Computed values

strontium gallium phosphide (SrGa<sub>2</sub>P<sub>2</sub>) [P6<sub>3</sub>/mmc] by DFT (r2SCAN) -> hole effective mass in the heaviest direction 0.39 m0, VB1–VB2 splitting at the VBM 1.48 eV, closest approach in energy of the next band to the lowest conduction band in the vicinity of the CBM 0.00 eV, minimum splitting between the top two valence bands near the VBM 1.34 eV
Hf2SnO5 [Amm2] by DFT (r2SCAN) -> theoretical density 8.19 g/cm3, decomposition energy ΔE<sub>d</sub> (compound minus competing phases) 122 meV/atom, cohesive energy of the solid 6.85 eV/atom